{"formula": "orthorhombic LaRh2Cu2B", "sg": "Cmm2, No. 35", "xc": "DFT-r2SCAN", "reflectance (450 nm) [%]": 50, "reflectance (550 nm) [%]": 55, "reflectance (633 nm) [%]": 55, "reflectance (650 nm) [%]": 55}
{"formula": "cubic MgIrCuIn", "sg": "F-43m, No. 216", "xc": "DFT-r2SCAN", "reflectance (450 nm) [%]": 40, "reflectance (550 nm) [%]": 51, "reflectance (633 nm) [%]": 60, "reflectance (650 nm) [%]": 63}
{"formula": "tetragonal Cu4Au4Ge", "sg": "I4/mmm, No. 139", "xc": "DFT-r2SCAN", "reflectance (450 nm) [%]": 60, "reflectance (550 nm) [%]": 68, "reflectance (633 nm) [%]": 76, "reflectance (650 nm) [%]": 77}
{"formula": "LaNi3PdGa", "sg": "P2/m", "xc": "DFT-r2SCAN", "reflectance (450 nm) [%]": 56, "reflectance (550 nm) [%]": 60, "reflectance (633 nm) [%]": 63, "reflectance (650 nm) [%]": 63}
{"formula": "orthorhombic CaAgIn4", "sg": "Cmcm, No. 63", "xc": "DFT-r2SCAN", "reflectance (450 nm) [%]": 70, "reflectance (550 nm) [%]": 73, "reflectance (633 nm) [%]": 73, "reflectance (650 nm) [%]": 73}
{"formula": "monoclinic Ge3Se2S", "sg": "C2/m, No. 12", "xc": "DFT-r2SCAN", "reflectance (450 nm) [%]": 72, "reflectance (550 nm) [%]": 70, "reflectance (633 nm) [%]": 64, "reflectance (650 nm) [%]": 64}
{"formula": "orthorhombic Ag2SbBr6", "sg": "Pnnm, No. 58", "xc": "r²SCAN+rVV10", "reflectance (450 nm) [%]": 18, "reflectance (550 nm) [%]": 17, "reflectance (633 nm) [%]": 15, "reflectance (650 nm) [%]": 14}
{"formula": "cubic Ti6Al2C", "sg": "Fm-3m, No. 225", "xc": "DFT-r2SCAN", "reflectance (450 nm) [%]": 58, "reflectance (550 nm) [%]": 49, "reflectance (633 nm) [%]": 48, "reflectance (650 nm) [%]": 48}
{"formula": "Fe2Ga", "sg": "P63/mmc", "xc": "DFT-r2SCAN", "reflectance (450 nm) [%]": 51, "reflectance (550 nm) [%]": 54, "reflectance (633 nm) [%]": 54, "reflectance (650 nm) [%]": 54}
{"formula": "monoclinic NaCuCoO4", "sg": "P2/m, No. 10", "xc": "r²SCAN+U", "reflectance (450 nm) [%]": 20, "reflectance (550 nm) [%]": 33, "reflectance (633 nm) [%]": 34, "reflectance (650 nm) [%]": 33}
{"formula": "monoclinic Ca2Rh", "sg": "C2/m, No. 12", "xc": "DFT-r2SCAN", "reflectance (450 nm) [%]": 46, "reflectance (550 nm) [%]": 48, "reflectance (633 nm) [%]": 52, "reflectance (650 nm) [%]": 52}
{"formula": "tetragonal BaCuTe2Se4", "sg": "I-42m, No. 121", "xc": "r²SCAN+rVV10", "reflectance (450 nm) [%]": 30, "reflectance (550 nm) [%]": 32, "reflectance (633 nm) [%]": 38, "reflectance (650 nm) [%]": 39}
{"formula": "tetragonal CuAlAsO", "sg": "P4/nmm, No. 129", "xc": "DFT-r2SCAN", "reflectance (450 nm) [%]": 57, "reflectance (550 nm) [%]": 53, "reflectance (633 nm) [%]": 49, "reflectance (650 nm) [%]": 50}
{"formula": "Y5Zr3", "sg": "Cmmm", "xc": "DFT-r2SCAN", "reflectance (450 nm) [%]": 55, "reflectance (550 nm) [%]": 55, "reflectance (633 nm) [%]": 55, "reflectance (650 nm) [%]": 56}
{"formula": "Zr2Pd2Al", "sg": "P4/mbm", "xc": "DFT-r2SCAN", "reflectance (450 nm) [%]": 55, "reflectance (550 nm) [%]": 54, "reflectance (633 nm) [%]": 56, "reflectance (650 nm) [%]": 57}
{"formula": "Rh4Pt3Sn", "sg": "C2/m", "xc": "DFT-r2SCAN", "reflectance (450 nm) [%]": 64, "reflectance (550 nm) [%]": 70, "reflectance (633 nm) [%]": 74, "reflectance (650 nm) [%]": 75}
{"formula": "cubic YCu3Rh4O12", "sg": "Im-3, No. 204", "xc": "r²SCAN+U", "reflectance (450 nm) [%]": 38, "reflectance (550 nm) [%]": 39, "reflectance (633 nm) [%]": 36, "reflectance (650 nm) [%]": 35}
{"formula": "orthorhombic LaAg6In6", "sg": "Immm, No. 71", "xc": "DFT-r2SCAN", "reflectance (450 nm) [%]": 65, "reflectance (550 nm) [%]": 66, "reflectance (633 nm) [%]": 71, "reflectance (650 nm) [%]": 71}
{"formula": "orthorhombic BaRuSi", "sg": "Cmcm, No. 63", "xc": "r²SCAN+rVV10", "reflectance (450 nm) [%]": 38, "reflectance (550 nm) [%]": 34, "reflectance (633 nm) [%]": 31, "reflectance (650 nm) [%]": 31}
{"formula": "tetragonal RhCu3Al4", "sg": "P4/mmm, No. 123", "xc": "DFT-r2SCAN", "reflectance (450 nm) [%]": 61, "reflectance (550 nm) [%]": 65, "reflectance (633 nm) [%]": 66, "reflectance (650 nm) [%]": 66}
{"formula": "hexagonal HfZr5Al3", "sg": "P63/mcm, No. 193", "xc": "DFT-r2SCAN", "reflectance (450 nm) [%]": 52, "reflectance (550 nm) [%]": 52, "reflectance (633 nm) [%]": 49, "reflectance (650 nm) [%]": 49}
{"formula": "hexagonal Zr5Sb3Se", "sg": "P63/mcm, No. 193", "xc": "DFT-r2SCAN", "reflectance (450 nm) [%]": 41, "reflectance (550 nm) [%]": 47, "reflectance (633 nm) [%]": 56, "reflectance (650 nm) [%]": 58}
{"formula": "tetragonal diplatinum silicide", "xc": "DFT-r2SCAN", "reflectance (450 nm) [%]": 58, "reflectance (550 nm) [%]": 61, "reflectance (633 nm) [%]": 64, "reflectance (650 nm) [%]": 64}
{"formula": "hexagonal Sr2Mg6Si3", "sg": "P-62m, No. 189", "xc": "DFT-r2SCAN", "reflectance (450 nm) [%]": 50, "reflectance (550 nm) [%]": 49, "reflectance (633 nm) [%]": 46, "reflectance (650 nm) [%]": 46}